Relaxed structures from a DFT study of these cases:
- C on Ga's site with added H near the interface of Si3N4 on the polar faces of GaN
- C on Ga's site near the interface of Si3N4 on the polar faces of GaN

They can include metastable forms and reference structures, such as a clean host or a free molecule. Learned potentials proposed many of the starting structures, and made any amorphous part.

A periodic cell (CGa74H21N146Si50, charge -2, net moment 1 μB), relaxed in r2SCAN:
292
Lattice="11.4786 0 0 -0.4415 11.4701 0 -0.2932 -0.2245 23.9293" pbc="T T T"
H 7.271 10.28 0.02
N 10.17 1.223 0.428
N 0.041 6.632 0.522
N 9.182 4.404 0.672
N 1.695 0.425 0.827
N 6.996 1.956 0.787
N 3.841 2.708 0.836
N 0.765 3.565 0.828
N 6.14 4.971 0.765
N 2.177 8.851 0.83
N 10.546 9.63 0.782
N 4.306 11.084 0.777
N 3.07 5.769 0.852
N 8.31 7.352 0.924
N 5.274 8.071 0.897
N 7.426 10.394 1.01
Ga 8.742 2.489 1.263
Ga 9.243 10.968 1.33
Ga 0.408 1.669 1.359
Ga 5.699 3.16 1.421
Ga 10.95 4.872 1.421
Ga 4.76 6.254 1.429
Ga 1.792 7.021 1.363
Ga 10.145 7.833 1.355
Ga 0.849 10.177 1.394
Ga 6.539 0.265 1.456
Ga 3.376 0.895 1.465
Ga 2.588 4.083 1.469
Ga 7.855 5.557 1.469
Ga 3.926 9.331 1.501
Ga 7.007 8.608 1.573
N 0.365 1.725 3.335
N 8.804 2.495 3.274
N 10.975 4.817 3.339
N 1.708 7.077 3.345
N 10.118 7.835 3.313
N 9.23 10.926 3.305
N 6.545 0.184 3.408
N 3.483 0.936 3.411
N 5.665 3.25 3.377
N 2.582 3.99 3.406
N 7.886 5.542 3.385
N 4.83 6.305 3.394
N 3.924 9.352 3.417
N 0.826 10.111 3.363
N 7.015 8.603 3.473
Ga 1.69 0.435 4.007
Ga 10.1 1.225 4.005
Ga 7.025 1.984 3.98
Ga 3.911 2.723 4.043
Ga 0.813 3.492 4.004
Ga 9.219 4.256 4
Ga 6.121 5.019 4.042
Ga 3.037 5.793 3.994
Ga -0.038 6.586 4.017
Ga 8.366 7.325 4.034
Ga 2.133 8.85 4.03
Ga 10.541 9.634 3.991
Ga 7.471 10.415 4.034
Ga 5.245 8.073 4.079
Ga 4.355 11.146 4.07
N 7.021 1.973 5.949
N 1.699 0.431 5.978
N 10.105 1.2 5.972
N 3.921 2.724 5.994
N 0.831 3.483 5.955
N 9.225 4.261 5.953
N 6.145 5.022 5.986
N 3.048 5.782 5.952
N -0.04 6.556 5.958
N 8.365 7.33 5.974
N 5.254 8.084 6.016
N 2.147 8.861 5.976
N 10.543 9.624 5.95
N 7.47 10.393 5.99
N 4.356 11.146 6.013
Ga 6.573 0.195 6.62
Ga 3.453 0.947 6.644
Ga 0.392 1.71 6.643
Ga 8.779 2.474 6.607
Ga 5.691 3.233 6.616
Ga 2.59 4.004 6.617
Ga 11.001 4.761 6.596
Ga 7.913 5.552 6.61
Ga 4.804 6.285 6.617
Ga 1.736 7.065 6.596
Ga 10.133 7.846 6.611
Ga 7.036 8.602 6.624
Ga 3.909 9.356 6.628
Ga 9.238 10.886 6.645
Ga 0.816 10.124 6.653
N 11.017 4.742 8.531
N 1.765 7.065 8.521
N 6.554 0.186 8.582
N 3.44 0.945 8.607
N 0.399 1.695 8.616
N 8.774 2.474 8.564
N 5.686 3.239 8.572
N 2.594 3.994 8.576
N 7.927 5.592 8.571
N 4.819 6.276 8.56
N 10.167 7.846 8.551
N 7.05 8.597 8.589
N 3.913 9.341 8.57
N 0.805 10.104 8.642
N 9.242 10.862 8.62
Ga 9.242 4.281 9.141
Ga 10.103 1.193 9.223
Ga 7.007 1.972 9.21
Ga 3.913 2.732 9.238
Ga 6.167 5.023 9.182
Ga 3.042 5.777 9.21
Ga 0.007 6.541 9.175
Ga 8.444 7.376 9.218
Ga 5.261 8.067 9.154
Ga 2.147 8.824 9.235
Ga 7.454 10.397 9.216
Ga 4.324 11.128 9.191
Ga 1.692 0.4 9.317
Ga 0.849 3.48 9.266
Ga 10.538 9.57 9.349
N 0.105 6.466 11.014
N 9.233 4.335 11.068
N 6.24 5.034 11.132
N 5.278 8.046 11.093
N 4.263 11.084 11.136
N 10.062 1.207 11.168
N 7.002 1.971 11.181
N 3.928 2.73 11.203
N 3.093 5.759 11.151
N 8.598 7.586 11.232
N 2.157 8.791 11.193
N 7.403 10.432 11.18
N 1.666 0.322 11.331
N 0.858 3.437 11.271
N 10.347 9.43 11.487
Ga 11.016 4.838 11.636
Ga 6.455 0.177 11.73
Ga 8.786 2.562 11.711
Ga 7.99 5.681 11.723
Ga 4.849 6.247 11.713
Ga 6.995 8.649 11.728
Ga 5.705 3.255 11.796
Ga 1.705 6.986 11.779
Ga 3.928 9.269 11.755
Ga 3.464 0.934 11.863
Ga 0.345 1.658 11.898
Ga 2.618 4.027 11.917
C 9.787 8.155 11.94
Ga 9.089 10.988 11.943
Ga 0.869 9.966 12.059
H 0.143 1.519 13.438
N 9.893 7.882 13.37
N 6.067 -0.043 13.553
H 3.981 1.237 13.565
N 8.922 2.972 13.567
N 10.757 5.232 13.571
N 4.995 6.12 13.618
N 6.925 8.31 13.602
N 8.067 5.807 13.653
N 1.389 7.131 13.712
N 2.945 4.274 13.799
N 4.029 8.683 13.764
N 5.578 3.2 13.853
N 8.968 0.029 13.992
H -0.037 4.604 14.023
N 1.538 9.788 13.993
H 6.542 3.415 14.121
Si 9.132 4.594 14.082
Si -0.253 6.884 14.12
Si 8.338 7.458 14.103
H 4.232 9.627 14.131
Si 5.455 7.624 14.205
Si 4.551 4.657 14.348
H 0.406 2.683 14.412
Si 5.426 1.308 14.495
Si 2.362 8.321 14.489
H 9.269 11.001 14.526
Si 6.898 11.224 14.647
Si 8.761 1.743 14.734
N 0.525 3.409 15.129
Si 2.156 3.901 15.249
N 7.163 1.41 15.266
Si 0.877 10.603 15.263
N 1.494 0.812 15.506
N 9.179 4.346 15.749
N 10.651 10.647 15.681
N 8.473 7.925 15.798
N 4.595 0.418 15.928
N 10.055 1.85 15.921
N 3.34 2.728 15.852
N -0.431 6.854 15.914
N 5.683 7.65 15.917
N 6.546 10.19 15.935
N 4.686 4.831 16.087
Si 10.59 3.469 16.154
N 2.787 8.037 16.181
Si -0.137 0.816 16.267
Si 2.991 1.167 16.294
H 9.049 5.144 16.357
N 1.931 5.264 16.371
Si 7.022 8.613 16.42
Si 9.789 7.623 16.855
Si 4.362 7.922 16.911
N 1.278 10.044 16.91
Si 5.229 10.862 16.925
H 6.365 2.031 17.017
Si 4.514 3.338 16.971
Si 0.471 5.793 17.082
Si 3.421 5.39 17.191
Si -0.375 10.217 17.303
N 11.056 4.241 17.58
Si 2.495 9.166 17.602
N 4.234 9.561 17.554
N 5.669 2.349 17.703
H 6.795 6.052 17.813
N 2.559 1.355 17.938
N 10.283 8.932 17.927
N -0.164 0.332 17.997
N 9.38 6.458 18.041
N 4.044 6.688 18.098
N 7.091 8.769 18.138
N 6.841 0.121 18.169
N 3.47 4.001 18.189
H 2.012 0.618 18.354
N 0.586 6.771 18.532
H 8.74 2.154 18.627
Si 7.916 6.002 18.763
Si 2.65 2.735 18.936
Si 7.361 10.365 18.87
Si 10.054 3.902 19.023
Si 5.906 1.279 19.136
N 9.635 2.222 19.106
N 8.344 4.439 19.308
Si 10.554 6.527 19.328
N 2.091 8.848 19.332
Si 10.351 0.699 19.413
N 8.965 10.683 19.496
Si 10.093 9.304 19.634
Si 6.493 8.126 19.705
Si 4.261 6.274 19.815
N 4.965 -0.056 19.941
Si 1.584 7.266 19.912
N 1.27 3.029 19.953
N 10.919 4.997 20.042
N 3.787 2.31 20.129
N 5.411 4.904 20.155
N 2.54 5.858 20.248
N 7.49 6.859 20.224
N 6.389 2.484 20.347
N 9.883 7.772 20.29
N 4.886 7.92 20.261
N 6.628 9.754 20.303
Si 7.106 4.05 20.42
N 2.132 0.317 20.508
Si 1.104 4.656 20.599
N -0.043 9.892 20.588
Si 1.707 10.061 20.582
Si 3.765 0.744 20.793
Si 4.885 3.37 20.751
Si 4.77 9.741 20.794
Si 1.119 1.6 21.049
N 10.979 0.938 21.119
H -0.4 10.711 21.097
N 0.69 7.363 21.529
Si 8.688 7.367 21.455
H 0.149 8.227 21.497
N 3.13 9.875 21.667
Si 7.25 10.096 21.907
N 8.354 0.284 22.14
N 7.361 4.303 22.157
N 0.759 4.827 22.303
N 9.54 6.026 22.344
N 8.196 8.745 22.295
N 4.518 3.632 22.411
N 5.521 10.146 22.39
H 7.565 0.813 22.531
N 4.074 0.935 22.467
Si 9.804 1.25 22.506
N 1.674 2.304 22.526
N 10.119 3.032 22.507
H 5.494 6.107 22.562
Si -0.169 6.24 22.641
Si 8.966 4.392 22.831
Si 3.427 2.401 23.049
Si 0.377 3.351 23.04
Si 5.789 4.713 22.951
Si 4.046 10.823 22.961
H 1.943 8.632 23.738
H 10.19 9.396 23.69
H 7.958 7.275 23.843
H 5.02 7.898 23.806

A periodic cell (CGa74H21N146Si50, charge +1), relaxed in r2SCAN:
292
Lattice="11.4786 0 0 -0.4415 11.4701 0 -0.2932 -0.2245 23.9293" pbc="T T T"
H 7.242 10.306 0.024
N 10.158 1.234 0.451
N 0.033 6.63 0.543
N 9.183 4.406 0.689
N 6.992 1.966 0.818
N 3.84 2.713 0.847
N 0.763 3.568 0.84
N 6.132 4.981 0.774
N 2.166 8.857 0.844
N 10.537 9.637 0.795
N 4.305 11.087 0.783
N 1.684 0.434 0.855
N 3.057 5.774 0.883
N 8.302 7.354 0.934
N 5.261 8.076 0.91
N 7.415 10.403 1.015
Ga 8.739 2.501 1.26
Ga 9.228 10.975 1.322
Ga 0.401 1.681 1.367
Ga 5.69 3.173 1.421
Ga 10.949 4.874 1.423
Ga 4.752 6.259 1.431
Ga 1.782 7.029 1.371
Ga 10.134 7.839 1.35
Ga 0.84 10.183 1.397
Ga 6.529 0.271 1.459
Ga 3.374 0.9 1.461
Ga 2.581 4.082 1.477
Ga 7.846 5.558 1.469
Ga 3.915 9.338 1.506
Ga 6.997 8.615 1.565
N 8.794 2.506 3.289
N 10.961 4.829 3.349
N 10.101 7.844 3.319
N 9.213 10.937 3.308
N 6.53 0.193 3.418
N 3.47 0.946 3.417
N 0.351 1.741 3.352
N 5.649 3.261 3.387
N 2.563 4.001 3.426
N 7.871 5.545 3.393
N 4.811 6.314 3.408
N 1.689 7.089 3.363
N 3.905 9.361 3.43
N 0.813 10.121 3.375
N 6.998 8.612 3.473
Ga 1.676 0.449 3.998
Ga 10.086 1.234 4.004
Ga 7.009 1.995 3.969
Ga 3.895 2.732 4.04
Ga 0.794 3.509 4.013
Ga 9.207 4.268 4.002
Ga 6.1 5.028 4.038
Ga 3.017 5.807 3.997
Ga -0.054 6.597 4.017
Ga 8.344 7.331 4.018
Ga 2.115 8.858 4.037
Ga 10.526 9.647 3.975
Ga 7.453 10.423 4.021
Ga 5.228 8.083 4.073
Ga 4.338 11.156 4.067
N 7.001 1.984 5.949
N 10.521 9.645 5.938
N 1.676 0.452 5.981
N 10.085 1.214 5.977
N 3.893 2.739 5.996
N 0.794 3.511 5.98
N 9.208 4.276 5.97
N 6.113 5.032 5.99
N 3.007 5.807 5.973
N -0.072 6.576 5.968
N 8.332 7.337 5.964
N 5.228 8.093 6.017
N 2.118 8.868 5.998
N 7.449 10.404 5.985
N 4.333 11.157 6.016
Ga 6.551 0.204 6.606
Ga 3.433 0.961 6.635
Ga 0.369 1.729 6.639
Ga 8.757 2.484 6.6
Ga 5.665 3.24 6.605
Ga 2.567 4.019 6.611
Ga 10.974 4.797 6.62
Ga 7.879 5.56 6.594
Ga 4.773 6.296 6.61
Ga 1.69 7.08 6.621
Ga 10.095 7.871 6.57
Ga 7.008 8.613 6.603
Ga 3.888 9.367 6.62
Ga 0.792 10.145 6.636
Ga 9.214 10.9 6.627
N 10.097 7.897 8.505
N 6.538 0.188 8.573
N 3.423 0.956 8.598
N 0.374 1.729 8.622
N 8.758 2.479 8.563
N 5.657 3.237 8.564
N 2.563 4.014 8.574
N 10.982 4.82 8.6
N 7.881 5.587 8.558
N 4.767 6.283 8.563
N 1.669 7.083 8.589
N 7.017 8.602 8.574
N 3.889 9.347 8.565
N 0.782 10.13 8.626
N 9.22 10.878 8.604
Ga 9.193 4.284 9.138
Ga 5.233 8.072 9.143
Ga 10.082 1.198 9.216
Ga 6.982 1.974 9.196
Ga 3.882 2.743 9.228
Ga 6.116 5.021 9.168
Ga 2.989 5.795 9.204
Ga -0.117 6.647 9.19
Ga 8.392 7.367 9.172
Ga 2.129 8.862 9.226
Ga 7.435 10.399 9.195
Ga 4.306 11.137 9.183
Ga 1.678 0.426 9.297
Ga 0.82 3.518 9.256
Ga 10.519 9.6 9.31
N 9.185 4.31 11.062
N 6.155 5.016 11.123
N 5.296 8.031 11.079
N 4.26 11.089 11.12
N 10.062 1.15 11.169
N 6.983 1.961 11.164
N 3.872 2.751 11.186
N 2.942 5.822 11.152
N -0.325 6.865 11.187
N 8.663 7.466 11.164
N 2.161 8.832 11.18
N 7.411 10.397 11.163
N 1.645 0.368 11.287
N 0.788 3.569 11.253
N 10.448 9.35 11.396
Ga 6.454 0.162 11.72
Ga 8.771 2.517 11.71
Ga 10.905 4.912 11.66
Ga 7.914 5.622 11.725
Ga 4.77 6.256 11.709
Ga 7.053 8.597 11.696
Ga 5.657 3.22 11.782
Ga 1.619 7.097 11.809
C 10.056 7.838 11.779
Ga 3.957 9.275 11.751
Ga 3.445 0.936 11.88
Ga 0.326 1.709 11.874
Ga 2.581 4.058 11.937
Ga 9.108 10.897 11.917
Ga 0.9 10.017 12.048
N 9.987 7.763 13.278
H 3.673 1.086 13.448
H 0.21 1.549 13.412
N 8.955 2.94 13.55
N 6.098 0.014 13.552
N 10.788 5.195 13.58
N 8.085 5.771 13.636
N 5.004 6.097 13.598
N 6.972 8.273 13.557
N 1.414 7.12 13.717
N 4.065 8.677 13.736
N 2.95 4.275 13.797
N 9.032 -0.033 13.942
N 5.577 3.13 13.87
H -0.016 4.532 14.005
N 1.556 9.786 13.963
H 6.549 3.383 14.087
Si 9.145 4.559 14.089
Si 8.396 7.43 14.052
H 4.269 9.613 14.123
Si -0.208 6.834 14.172
Si 5.494 7.6 14.187
H 0.45 2.66 14.441
Si 4.552 4.644 14.36
Si 2.397 8.322 14.484
H 9.323 10.951 14.517
Si 5.615 1.338 14.598
Si 6.959 11.18 14.615
Si 8.849 1.707 14.717
N 0.55 3.405 15.137
N 7.272 1.374 15.283
Si 2.175 3.903 15.264
Si 0.909 10.594 15.254
N 1.534 0.801 15.498
N 9.2 4.317 15.749
N 8.53 7.926 15.744
N 10.685 10.638 15.67
N 3.37 2.739 15.845
N 4.665 0.46 15.905
N 10.111 1.829 15.904
N -0.402 6.829 15.926
N 5.724 7.641 15.891
N 6.589 10.173 15.909
N 4.709 4.834 16.084
Si 10.619 3.454 16.168
N 2.825 8.033 16.158
Si -0.087 0.8 16.279
Si 3.028 1.177 16.281
H 9.047 5.106 16.364
N 1.953 5.266 16.373
Si 7.07 8.596 16.402
Si 9.812 7.609 16.853
Si 4.401 7.919 16.893
N 1.307 10.021 16.888
Si 5.28 10.861 16.918
Si 4.538 3.344 16.984
H 6.436 2.077 17.071
Si 0.496 5.773 17.107
Si 3.442 5.395 17.197
Si -0.345 10.197 17.298
N 4.264 9.567 17.519
N 11.079 4.229 17.59
Si 2.528 9.158 17.6
N 5.698 2.365 17.719
H 6.812 6.034 17.812
N 2.599 1.352 17.926
N 10.303 8.919 17.918
N -0.127 0.315 17.997
N 9.394 6.445 18.032
N 4.072 6.696 18.091
N 7.121 8.761 18.12
N 6.86 0.118 18.161
N 3.487 4.003 18.191
H 2.072 0.603 18.35
N 0.602 6.766 18.54
H 8.741 2.145 18.683
Si 7.932 5.989 18.765
Si 2.674 2.73 18.939
Si 7.386 10.359 18.864
Si 10.073 3.891 19.039
Si 5.92 1.274 19.15
N 9.665 2.21 19.102
N 8.365 4.43 19.32
Si 10.566 6.518 19.33
N 2.117 8.846 19.327
Si 10.376 0.686 19.415
N 8.989 10.675 19.488
Si 10.113 9.294 19.629
Si 6.513 8.121 19.697
Si 4.282 6.274 19.818
N 4.985 -0.066 19.946
Si 1.601 7.267 19.921
N 1.297 3.025 19.963
N 3.82 2.299 20.12
N 10.938 4.992 20.05
N 5.429 4.899 20.162
N 2.561 5.86 20.25
N 7.507 6.853 20.221
N 9.898 7.764 20.288
N 4.905 7.922 20.254
N 6.651 9.748 20.297
N 6.412 2.476 20.363
Si 7.122 4.047 20.43
N 2.149 0.317 20.508
Si 1.127 4.654 20.605
N -0.022 9.886 20.578
Si 1.726 10.061 20.579
Si 3.784 0.737 20.797
Si 4.904 3.364 20.759
Si 4.789 9.732 20.795
N 10.995 0.932 21.134
Si 1.136 1.595 21.057
H -0.384 10.697 21.098
N 0.702 7.365 21.543
Si 8.701 7.363 21.454
H 0.161 8.229 21.505
N 3.147 9.873 21.669
Si 7.269 10.086 21.905
N 8.371 0.278 22.142
N 7.367 4.306 22.172
N 0.774 4.827 22.314
N 8.214 8.737 22.305
N 4.524 3.632 22.418
N 9.551 6.023 22.354
N 5.54 10.141 22.394
H 7.567 0.815 22.488
N 4.085 0.934 22.475
Si 9.807 1.256 22.501
N 1.681 2.299 22.541
N 10.124 3.032 22.521
H 5.495 6.119 22.572
Si -0.161 6.237 22.642
Si 8.971 4.395 22.838
Si 0.386 3.351 23.045
Si 5.79 4.721 22.951
Si 4.06 10.821 22.959
Si 3.434 2.401 23.052
H 10.177 9.399 23.702
H 5.003 7.902 23.819
H 1.932 8.635 23.751
H 7.955 7.277 23.851

A periodic cell (CGa74H21N146Si50, charge +2, net moment 1 μB), relaxed in r2SCAN:
292
Lattice="11.4786 0 0 -0.4415 11.4701 0 -0.2932 -0.2245 23.9293" pbc="T T T"
H 7.242 10.311 0.012
N 10.166 1.235 0.443
N 0.037 6.639 0.533
N 9.184 4.413 0.681
N 6.992 1.973 0.803
N 3.845 2.723 0.839
N 0.758 3.586 0.835
N 6.134 4.99 0.761
N 2.176 8.864 0.814
N 10.537 9.645 0.766
N 4.307 11.092 0.774
N 3.063 5.78 0.866
N 8.302 7.363 0.918
N 5.264 8.083 0.895
N 1.682 0.467 1.021
N 7.419 10.407 1.002
Ga 8.73 2.518 1.254
Ga 10.128 7.838 1.336
Ga 9.224 10.981 1.316
Ga 0.322 1.768 1.397
Ga 5.706 3.193 1.415
Ga 10.943 4.899 1.417
Ga 4.757 6.266 1.422
Ga 1.785 7.026 1.36
Ga 0.825 10.11 1.392
Ga 6.546 0.278 1.453
Ga 3.474 0.936 1.485
Ga 2.584 4.097 1.472
Ga 7.846 5.568 1.459
Ga 3.927 9.339 1.498
Ga 6.999 8.62 1.556
N 0.356 1.746 3.348
N 8.798 2.513 3.278
N 10.964 4.837 3.341
N 1.692 7.102 3.347
N 10.107 7.855 3.303
N 0.82 10.144 3.341
N 9.217 10.946 3.295
N 6.533 0.201 3.407
N 3.47 0.953 3.412
N 5.653 3.268 3.376
N 2.566 4.01 3.416
N 7.875 5.553 3.381
N 4.814 6.321 3.395
N 3.908 9.369 3.417
N 7.001 8.619 3.461
Ga 1.681 0.461 4.02
Ga 10.078 1.238 4.007
Ga 7.011 2.003 3.97
Ga 3.902 2.753 4.043
Ga 0.799 3.53 4.018
Ga 9.208 4.278 4
Ga 6.105 5.038 4.035
Ga 3.022 5.819 3.995
Ga -0.052 6.607 4.013
Ga 8.346 7.338 4.013
Ga 2.127 8.863 4.031
Ga 10.52 9.655 3.968
Ga 7.454 10.427 4.019
Ga 5.234 8.086 4.069
Ga 4.351 11.156 4.069
N 7.005 1.99 5.941
N 10.529 9.652 5.922
N 1.679 0.458 5.977
N 10.09 1.22 5.968
N 3.896 2.745 5.989
N 0.797 3.517 5.972
N 9.211 4.282 5.961
N 6.116 5.038 5.98
N 3.009 5.814 5.963
N -0.068 6.583 5.957
N 8.337 7.345 5.954
N 5.231 8.1 6.007
N 2.119 8.878 5.982
N 7.454 10.41 5.976
N 4.336 11.164 6.007
Ga 6.557 0.21 6.606
Ga 3.441 0.968 6.639
Ga 0.37 1.737 6.644
Ga 8.76 2.492 6.599
Ga 5.671 3.247 6.604
Ga 2.571 4.027 6.612
Ga 10.975 4.805 6.619
Ga 7.882 5.567 6.592
Ga 4.777 6.302 6.609
Ga 1.693 7.087 6.618
Ga 10.098 7.877 6.566
Ga 7.011 8.618 6.602
Ga 3.892 9.373 6.618
Ga 0.795 10.149 6.641
Ga 9.218 10.904 6.625
N 7.885 5.592 8.55
N 10.101 7.902 8.496
N 6.541 0.192 8.566
N 3.426 0.961 8.593
N 0.377 1.733 8.616
N 8.761 2.483 8.555
N 5.661 3.241 8.556
N 2.566 4.018 8.567
N 10.986 4.824 8.591
N 4.771 6.288 8.556
N 1.673 7.088 8.58
N 7.02 8.607 8.566
N 3.891 9.352 8.556
N 0.786 10.134 8.619
N 9.225 10.882 8.595
Ga 9.197 4.288 9.135
Ga 5.237 8.076 9.141
Ga 10.085 1.201 9.216
Ga 6.985 1.978 9.194
Ga 3.886 2.748 9.228
Ga 6.12 5.025 9.166
Ga 2.992 5.8 9.202
Ga -0.114 6.652 9.188
Ga 8.396 7.372 9.17
Ga 2.133 8.866 9.226
Ga 7.439 10.402 9.193
Ga 4.31 11.14 9.183
Ga 1.682 0.43 9.298
Ga 0.823 3.523 9.255
Ga 10.522 9.603 9.312
N 9.188 4.311 11.056
N 6.158 5.018 11.117
N 2.946 5.823 11.146
N 5.299 8.033 11.074
N 4.263 11.091 11.115
N 10.066 1.152 11.164
N 6.986 1.963 11.159
N 3.875 2.753 11.182
N 0.791 3.571 11.248
N -0.321 6.866 11.18
N 8.666 7.468 11.158
N 2.165 8.834 11.175
N 7.415 10.399 11.157
N 1.649 0.37 11.282
N 10.451 9.353 11.39
Ga 6.458 0.164 11.717
Ga 8.775 2.518 11.707
Ga 10.908 4.914 11.657
Ga 7.917 5.623 11.722
Ga 4.774 6.257 11.706
Ga 7.056 8.599 11.693
Ga 5.661 3.222 11.781
Ga 1.623 7.099 11.805
C 10.059 7.839 11.773
Ga 3.961 9.277 11.75
Ga 3.449 0.938 11.877
Ga 0.329 1.711 11.871
Ga 2.584 4.06 11.934
Ga 9.11 10.9 11.917
Ga 0.904 10.018 12.045
N 9.991 7.763 13.27
H 3.678 1.088 13.445
H 0.212 1.547 13.408
N 6.099 0.011 13.547
N 8.957 2.94 13.546
N 10.791 5.195 13.576
N 8.089 5.771 13.63
N 5.007 6.095 13.593
N 6.975 8.274 13.553
N 1.418 7.118 13.712
N 4.069 8.676 13.732
N 2.953 4.272 13.793
N 9.034 -0.034 13.936
N 5.58 3.13 13.865
H -0.012 4.532 14
Si 8.4 7.43 14.045
N 1.562 9.785 13.956
H 6.552 3.382 14.084
Si 9.147 4.559 14.085
H 4.273 9.612 14.119
Si -0.204 6.833 14.165
Si 5.497 7.599 14.182
H 0.452 2.66 14.434
Si 4.556 4.643 14.356
Si 2.401 8.321 14.477
H 9.324 10.95 14.511
Si 5.617 1.337 14.592
Si 6.961 11.178 14.609
Si 8.85 1.706 14.712
N 0.553 3.403 15.133
Si 0.913 10.593 15.247
N 7.273 1.372 15.279
Si 2.178 3.899 15.259
N 1.537 0.8 15.494
N 9.204 4.316 15.745
N 8.534 7.923 15.738
N 10.688 10.636 15.662
N 3.373 2.736 15.843
N 4.667 0.458 15.901
N 10.111 1.826 15.901
N -0.398 6.826 15.921
N 5.728 7.637 15.887
N 6.592 10.17 15.904
N 4.713 4.831 16.083
Si 10.622 3.452 16.163
N 2.829 8.03 16.153
Si -0.085 0.798 16.269
Si 3.031 1.174 16.277
H 9.05 5.106 16.359
N 1.957 5.262 16.37
Si 7.073 8.593 16.394
Si 9.815 7.605 16.845
Si 4.405 7.916 16.888
N 1.31 10.019 16.883
Si 5.281 10.857 16.909
Si 4.542 3.341 16.98
H 6.435 2.07 17.065
Si 0.5 5.77 17.099
Si 3.445 5.391 17.192
Si -0.343 10.193 17.287
N 4.268 9.563 17.517
N 11.083 4.223 17.588
Si 2.532 9.156 17.589
N 5.701 2.36 17.717
H 6.811 6.032 17.81
N 2.599 1.347 17.925
N 10.307 8.915 17.911
N -0.126 0.31 17.99
N 9.397 6.441 18.027
N 4.074 6.692 18.088
N 7.125 8.755 18.115
N 6.864 0.112 18.157
N 3.49 4 18.191
H 2.058 0.603 18.337
N 0.606 6.761 18.535
H 8.754 2.141 18.649
Si 7.935 5.987 18.759
Si 2.676 2.725 18.935
Si 7.389 10.352 18.855
Si 10.075 3.887 19.032
Si 5.93 1.268 19.142
N 9.663 2.205 19.101
N 8.368 4.428 19.317
Si 10.57 6.513 19.321
N 2.122 8.842 19.32
Si 10.373 0.679 19.398
N 8.991 10.668 19.485
Si 10.117 9.288 19.619
Si 6.516 8.116 19.688
Si 4.283 6.271 19.81
N 4.99 -0.069 19.947
Si 1.606 7.262 19.91
N 1.306 3.018 19.979
N 10.942 4.987 20.048
N 3.813 2.297 20.127
N 5.432 4.897 20.161
N 2.562 5.854 20.247
N 7.511 6.851 20.218
N 9.906 7.759 20.283
N 4.909 7.919 20.251
N 6.653 9.743 20.292
N 6.412 2.473 20.361
Si 7.122 4.044 20.42
N 2.149 0.308 20.508
Si 1.132 4.654 20.597
N -0.019 9.878 20.575
Si 1.728 10.051 20.567
Si 4.906 3.362 20.748
Si 3.784 0.733 20.789
Si 4.795 9.724 20.785
Si 1.131 1.583 21.049
N 10.99 0.926 21.127
H -0.383 10.692 21.087
Si 8.706 7.362 21.444
N 0.709 7.36 21.541
H 0.161 8.22 21.498
N 3.15 9.867 21.668
Si 7.277 10.081 21.895
N 8.371 0.277 22.141
N 7.364 4.307 22.165
N 0.784 4.816 22.311
N 9.556 6.021 22.349
N 8.228 8.738 22.303
N 4.522 3.633 22.411
N 5.548 10.135 22.392
H 7.564 0.816 22.477
N 4.075 0.927 22.476
Si 9.802 1.26 22.473
N 10.118 3.031 22.517
N 1.655 2.246 22.574
H 5.488 6.126 22.56
Si -0.155 6.232 22.628
Si 8.967 4.4 22.828
Si 5.789 4.729 22.935
Si 4.071 10.815 22.942
Si 3.444 2.403 23.041
Si 0.371 3.348 23.035
H 1.947 8.624 23.721
H 10.152 9.391 23.674
H 7.953 7.29 23.835
H 5.007 7.908 23.804
